scalar-relativistic r2SCAN gives a single gas-phase pair of neutral Fe and Y atoms (lowest of the calculated electronic states) an energy of the next electron configuration found above the lowest (1.8 Å apart) of 0.73 eV and an energy of the next electron configuration found above the lowest (2 Å apart) of 0.87 eV. scalar-relativistic r2SCAN predicts that a single gas-phase pair of neutral V and Rb atoms (lowest of the calculated electronic states) has an energy of the next electron configuration found above the lowest (1.8 Å apart) of 0.27 eV, an energy of the next electron configuration found above the lowest (2 Å apart) of 0.04 eV, an energy of the next electron configuration found above the lowest (2.2 Å apart) of 0.22 eV, an energy of the next electron configuration found above the lowest (2.4 Å apart) of 0.04 eV, an energy of the next electron configuration found above the lowest (2.6 Å apart) of 0.16 eV and an energy of the next electron configuration found above the lowest (2.8 Å apart) of 0.23 eV. scalar-relativistic r2SCAN predicts that a single gas-phase pair of neutral Cl and Sr atoms (lowest of the calculated electronic states) has an energy of the next electron configuration found above the lowest (0.3 Å apart) of 0.94 eV, an energy of the next electron configuration found above the lowest (0.35 Å apart) of 0.85 eV, an energy of the next electron configuration found above the lowest (0.4 Å apart) of 0.83 eV, an energy of the next electron configuration found above the lowest (0.45 Å apart) of 0.62 eV, an energy of the next electron configuration found above the lowest (0.7 Å apart) of 0.57 eV and an energy of the next electron configuration found above the lowest (0.9 Å apart) of 0.64 eV. scalar-relativistic r2SCAN gives a single gas-phase pair of neutral Hf and Pt atoms (lowest of the calculated electronic states) an energy of the next electron configuration found above the lowest (1 Å apart) of 0.82 eV, an energy of the next electron configuration found above the lowest (1.1 Å apart) of 0.52 eV, an energy of the next electron configuration found above the lowest (1.2 Å apart) of 0.18 eV, an energy of the next electron configuration found above the lowest (1.3 Å apart) of 0.19 eV, an energy of the next electron configuration found above the lowest (1.4 Å apart) of 0.06 eV and an energy of the next electron configuration found above the lowest (1.5 Å apart) of 0.29 eV. scalar-relativistic r2SCAN predicts that a single gas-phase pair of neutral Ni and Nb atoms (lowest of the calculated electronic states) has an energy of the next electron configuration found above the lowest (0.9 Å apart) of 0.24 eV, an energy of the next electron configuration found above the lowest (1 Å apart) of 0.02 eV, an energy of the next electron configuration found above the lowest (1.1 Å apart) of 0.19 eV, an energy of the next electron configuration found above the lowest (1.2 Å apart) of 0.26 eV, an energy of the next electron configuration found above the lowest (1.3 Å apart) of 0.16 eV and an energy of the next electron configuration found above the lowest (1.4 Å apart) of 0.08 eV. scalar-relativistic r2SCAN predicts that an isolated pair of neutral In and Hf atoms (lowest electronic state found) has an energy of the next electron configuration found above the lowest (0.9 Å apart) of 0.02 eV, an energy of the next electron configuration found above the lowest (1 Å apart) of 0.23 eV, an energy of the next electron configuration found above the lowest (1.1 Å apart) of 0.51 eV, an energy of the next electron configuration found above the lowest (1.2 Å apart) of 0.67 eV, an energy of the next electron configuration found above the lowest (1.3 Å apart) of 0.55 eV and an energy of the next electron configuration found above the lowest (1.4 Å apart) of 0.23 eV. scalar-relativistic r2SCAN predicts that a single gas-phase pair of neutral Zn and Ga atoms (lowest of the calculated electronic states) has an energy of the next electron configuration found above the lowest (1.2 Å apart) of 0.86 eV, an energy of the next electron configuration found above the lowest (1.3 Å apart) of 0.49 eV, an energy of the next electron configuration found above the lowest (1.4 Å apart) of 0.16 eV, an energy of the next electron configuration found above the lowest (1.5 Å apart) of 0.14 eV, an energy of the next electron configuration found above the lowest (1.6 Å apart) of 0.41 eV and an energy of the next electron configuration found above the lowest (1.8 Å apart) of 0.91 eV. scalar-relativistic r2SCAN predicts that a single gas-phase pair of neutral Cl and K atoms (lowest of the calculated electronic states) has an energy of the next electron configuration found above the lowest (1.4 Å apart) of 0.23 eV and an energy of the next electron configuration found above the lowest (1.5 Å apart) of 0.85 eV. scalar-relativistic r2SCAN gives a single gas-phase pair of neutral B and Mo atoms (lowest of the calculated electronic states) an energy of the next electron configuration found above the lowest (0.3 Å apart) of 0.31 eV, an energy of the next electron configuration found above the lowest (0.6 Å apart) of 0.95 eV, an energy of the next electron configuration found above the lowest (0.7 Å apart) of 0.64 eV, an energy of the next electron configuration found above the lowest (0.8 Å apart) of 0.38 eV, an energy of the next electron configuration found above the lowest (0.9 Å apart) of 0.14 eV and an energy of the next electron configuration found above the lowest (1.2 Å apart) of 0.24 eV. scalar-relativistic r2SCAN predicts that an isolated pair of neutral H and Ti atoms (lowest electronic state found) has an energy of the next electron configuration found above the lowest (1.3 Å apart) of 0.06 eV and an energy of the next electron configuration found above the lowest (1.4 Å apart) of 0.05 eV. scalar-relativistic r2SCAN gives a single gas-phase pair of neutral Ar and Au atoms (lowest of the calculated electronic states) an energy of the next electron configuration found above the lowest (0.3 Å apart) of 0.47 eV, an energy of the next electron configuration found above the lowest (0.35 Å apart) of 0.13 eV, an energy of the next electron configuration found above the lowest (0.4 Å apart) of 0.16 eV, an energy of the next electron configuration found above the lowest (0.45 Å apart) of 0.97 eV, an energy of the next electron configuration found above the lowest (0.5 Å apart) of 0.75 eV and an energy of the next electron configuration found above the lowest (0.6 Å apart) of 0.05 eV. scalar-relativistic r2SCAN gives a single gas-phase pair of neutral Ba and Os atoms (lowest of the calculated electronic states) an energy of the next electron configuration found above the lowest (1.8 Å apart) of 0.50 eV, an energy of the next electron configuration found above the lowest (2 Å apart) of 0.56 eV and an energy of the next electron configuration found above the lowest (2.2 Å apart) of 0.63 eV. scalar-relativistic r2SCAN gives a single gas-phase pair of neutral F and Mg atoms (lowest of the calculated electronic states) an energy of the next electron configuration found above the lowest (0.1 Å apart) of 0.12 eV, an energy of the next electron configuration found above the lowest (0.25 Å apart) of 0.42 eV, an energy of the next electron configuration found above the lowest (0.3 Å apart) of 0.59 eV, an energy of the next electron configuration found above the lowest (0.35 Å apart) of 0.41 eV, an energy of the next electron configuration found above the lowest (0.4 Å apart) of 0.11 eV and an energy of the next electron configuration found above the lowest (0.45 Å apart) of 0.21 eV. scalar-relativistic r2SCAN gives a single gas-phase pair of neutral C and S atoms (lowest of the calculated electronic states) an energy of the next electron configuration found above the lowest (0.07 Å apart) of 0.48 eV, an energy of the next electron configuration found above the lowest (0.1 Å apart) of 0.41 eV, an energy of the next electron configuration found above the lowest (0.125 Å apart) of 0.27 eV, an energy of the next electron configuration found above the lowest (0.7 Å apart) of 0.04 eV and an energy of the next electron configuration found above the lowest (0.8 Å apart) of 0.44 eV. scalar-relativistic r2SCAN gives an isolated pair of neutral Zn and Zr atoms (lowest electronic state found) an energy of the next electron configuration found above the lowest (0.3 Å apart) of 0.44 eV, an energy of the next electron configuration found above the lowest (0.4 Å apart) of 0.21 eV, an energy of the next electron configuration found above the lowest (0.9 Å apart) of 0.93 eV, an energy of the next electron configuration found above the lowest (1 Å apart) of 0.77 eV, an energy of the next electron configuration found above the lowest (1.1 Å apart) of 0.54 eV and an energy of the next electron configuration found above the lowest (1.2 Å apart) of 0.29 eV. scalar-relativistic r2SCAN predicts that a single gas-phase pair of neutral Nb and Bi atoms (lowest of the calculated electronic states) has an energy of the next electron configuration found above the lowest (0.5 Å apart) of 0.47 eV, an energy of the next electron configuration found above the lowest (1.2 Å apart) of 0.49 eV, an energy of the next electron configuration found above the lowest (1.3 Å apart) of 0.09 eV, an energy of the next electron configuration found above the lowest (1.4 Å apart) of 0.25 eV, an energy of the next electron configuration found above the lowest (1.5 Å apart) of 0.15 eV and an energy of the next electron configuration found above the lowest (1.8 Å apart) of 0.83 eV. scalar-relativistic r2SCAN predicts that a single gas-phase pair of neutral Mg and Y atoms (lowest of the calculated electronic states) has an energy of the next electron configuration found above the lowest (0.2 Å apart) of 0.79 eV, an energy of the next electron configuration found above the lowest (0.45 Å apart) of 0.84 eV, an energy of the next electron configuration found above the lowest (0.5 Å apart) of 0.55 eV, an energy of the next electron configuration found above the lowest (0.6 Å apart) of 0.69 eV, an energy of the next electron configuration found above the lowest (0.7 Å apart) of 0.65 eV and an energy of the next electron configuration found above the lowest (0.8 Å apart) of 0.69 eV. scalar-relativistic r2SCAN predicts that a single gas-phase pair of neutral C and Sn atoms (lowest of the calculated electronic states) has an energy of the next electron configuration found above the lowest (1.5 Å apart) of 0.54 eV, an energy of the next electron configuration found above the lowest (1.6 Å apart) of 0.07 eV and an energy of the next electron configuration found above the lowest (1.8 Å apart) of 0.93 eV. scalar-relativistic r2SCAN gives a single gas-phase pair of neutral Ba and Au atoms (lowest of the calculated electronic states) an energy of the next electron configuration found above the lowest (1 Å apart) of 0.12 eV, an energy of the next electron configuration found above the lowest (1.1 Å apart) of 0.42 eV, an energy of the next electron configuration found above the lowest (1.2 Å apart) of 0.58 eV, an energy of the next electron configuration found above the lowest (1.3 Å apart) of 0.64 eV, an energy of the next electron configuration found above the lowest (1.4 Å apart) of 0.61 eV and an energy of the next electron configuration found above the lowest (1.5 Å apart) of 0.52 eV. scalar-relativistic r2SCAN gives a single gas-phase pair of neutral Ag and Os atoms (lowest of the calculated electronic states) an energy of the next electron configuration found above the lowest (1.8 Å apart) of 0.07 eV, an energy of the next electron configuration found above the lowest (2 Å apart) of 0.11 eV, an energy of the next electron configuration found above the lowest (2.2 Å apart) of 0.02 eV and an energy of the next electron configuration found above the lowest (2.4 Å apart) of 0.01 eV. scalar-relativistic r2SCAN gives a single gas-phase pair of neutral Cl and Ar atoms (lowest of the calculated electronic states) an energy of the next electron configuration found above the lowest (0.15 Å apart) of 0.96 eV, an energy of the next electron configuration found above the lowest (0.2 Å apart) of 0.81 eV, an energy of the next electron configuration found above the lowest (0.25 Å apart) of 0.29 eV, an energy of the next electron configuration found above the lowest (0.3 Å apart) of 0.15 eV, an energy of the next electron configuration found above the lowest (0.35 Å apart) of 0.52 eV and an energy of the next electron configuration found above the lowest (0.4 Å apart) of 0.11 eV. scalar-relativistic r2SCAN predicts that a single gas-phase pair of neutral N and Mo atoms (lowest of the calculated electronic states) has an energy of the next electron configuration found above the lowest (0.15 Å apart) of 0.62 eV, an energy of the next electron configuration found above the lowest (0.7 Å apart) of 0.11 eV, an energy of the next electron configuration found above the lowest (0.8 Å apart) of 0.56 eV, an energy of the next electron configuration found above the lowest (0.9 Å apart) of 0.10 eV, an energy of the next electron configuration found above the lowest (1 Å apart) of 0.56 eV and an energy of the next electron configuration found above the lowest (1.1 Å apart) of 0.93 eV. scalar-relativistic r2SCAN gives a single gas-phase pair of neutral Ti and In atoms (lowest of the calculated electronic states) an energy of the next electron configuration found above the lowest (0.8 Å apart) of 0.67 eV, an energy of the next electron configuration found above the lowest (0.9 Å apart) of 0.27 eV, an energy of the next electron configuration found above the lowest (1 Å apart) of 0.17 eV, an energy of the next electron configuration found above the lowest (1.1 Å apart) of 0.19 eV, an energy of the next electron configuration found above the lowest (1.2 Å apart) of 0.35 eV and an energy of the next electron configuration found above the lowest (1.3 Å apart) of 0.40 eV. scalar-relativistic r2SCAN predicts that a single gas-phase pair of neutral Cs and Hg atoms (lowest of the calculated electronic states) has an energy of the next electron configuration found above the lowest (0.4 Å apart) of 0.13 eV, an energy of the next electron configuration found above the lowest (0.45 Å apart) of 0.02 eV, an energy of the next electron configuration found above the lowest (0.6 Å apart) of 0.08 eV, an energy of the next electron configuration found above the lowest (0.7 Å apart) of 0.04 eV, an energy of the next electron configuration found above the lowest (0.8 Å apart) of 0.10 eV and an energy of the next electron configuration found above the lowest (0.9 Å apart) of 0.05 eV. scalar-relativistic r2SCAN gives a single gas-phase pair of neutral H and Cd atoms (lowest of the calculated electronic states) an energy of the next electron configuration found above the lowest (0.25 Å apart) of 0.28 eV, an energy of the next electron configuration found above the lowest (0.3 Å apart) of 0.38 eV, an energy of the next electron configuration found above the lowest (0.35 Å apart) of 0.45 eV, an energy of the next electron configuration found above the lowest (0.4 Å apart) of 0.49 eV, an energy of the next electron configuration found above the lowest (0.45 Å apart) of 0.51 eV and an energy of the next electron configuration found above the lowest (0.5 Å apart) of 0.53 eV. scalar-relativistic r2SCAN gives a free pair of neutral cesium atoms (lowest of the calculated electronic states) an energy of the next electron configuration found above the lowest (1.8 Å apart) of 0.21 eV, an energy of the next electron configuration found above the lowest (2.6 Å apart) of 0.80 eV, an energy of the next electron configuration found above the lowest (2.8 Å apart) of 0.61 eV, an energy of the next electron configuration found above the lowest (3 Å apart) of 0.50 eV, an energy of the next electron configuration found above the lowest (3.25 Å apart) of 0.45 eV and an energy of the next electron configuration found above the lowest (3.5 Å apart) of 0.46 eV. scalar-relativistic r2SCAN predicts that an isolated pair of neutral O and Mg atoms (lowest electronic state found) has an energy of the next electron configuration found above the lowest (0.07 Å apart) of 0.33 eV, an energy of the next electron configuration found above the lowest (0.1 Å apart) of 0.68 eV, an energy of the next electron configuration found above the lowest (0.125 Å apart) of 0.47 eV, an energy of the next electron configuration found above the lowest (1 Å apart) of 0.82 eV, an energy of the next electron configuration found above the lowest (1.1 Å apart) of 0.57 eV and an energy of the next electron configuration found above the lowest (1.2 Å apart) of 0.67 eV. scalar-relativistic r2SCAN gives a single gas-phase pair of neutral Be and In atoms (lowest of the calculated electronic states) an energy of the next electron configuration found above the lowest (0.25 Å apart) of 0.27 eV, an energy of the next electron configuration found above the lowest (0.3 Å apart) of 0.70 eV, an energy of the next electron configuration found above the lowest (0.6 Å apart) of 0.59 eV, an energy of the next electron configuration found above the lowest (1.6 Å apart) of 0.81 eV, an energy of the next electron configuration found above the lowest (1.8 Å apart) of 0.29 eV and an energy of the next electron configuration found above the lowest (2 Å apart) of 0.19 eV. scalar-relativistic r2SCAN gives a single gas-phase pair of neutral Ni and Cd atoms (lowest of the calculated electronic states) an energy of the next electron configuration found above the lowest (0.3 Å apart) of 0.98 eV, an energy of the next electron configuration found above the lowest (0.5 Å apart) of 0.56 eV, an energy of the next electron configuration found above the lowest (0.8 Å apart) of 0.23 eV, an energy of the next electron configuration found above the lowest (0.9 Å apart) of 0.47 eV, an energy of the next electron configuration found above the lowest (1 Å apart) of 0.09 eV and an energy of the next electron configuration found above the lowest (1.1 Å apart) of 0.27 eV. scalar-relativistic r2SCAN gives a single gas-phase pair of neutral Sr and Cs atoms (lowest of the calculated electronic states) an energy of the next electron configuration found above the lowest (3.25 Å apart) of 0.38 eV, an energy of the next electron configuration found above the lowest (3.5 Å apart) of 0.22 eV, an energy of the next electron configuration found above the lowest (3.75 Å apart) of 0.02 eV, an energy of the next electron configuration found above the lowest (4 Å apart) of 0.16 eV and an energy of the next electron configuration found above the lowest (4.4 Å apart) of 0.39 eV. scalar-relativistic r2SCAN predicts that a single gas-phase pair of neutral Rh and Ta atoms (lowest of the calculated electronic states) has an energy of the next electron configuration found above the lowest (1.4 Å apart) of 0.19 eV, an energy of the next electron configuration found above the lowest (1.5 Å apart) of 0.76 eV, an energy of the next electron configuration found above the lowest (1.6 Å apart) of 0.66 eV, an energy of the next electron configuration found above the lowest (1.8 Å apart) of 0.16 eV and an energy of the next electron configuration found above the lowest (2 Å apart) of 0.12 eV. scalar-relativistic r2SCAN predicts that a single gas-phase pair of neutral Mn and Rb atoms (lowest of the calculated electronic states) has an energy of the next electron configuration found above the lowest (3.25 Å apart) of 0.07 eV and an energy of the next electron configuration found above the lowest (3.5 Å apart) of 0.27 eV.